compound & symmetry & functional & theoretical energy band gap [eV] \\
\hline
SrFeSn2Ge & I4mm & PBEsol+DMFT & 0.00 \\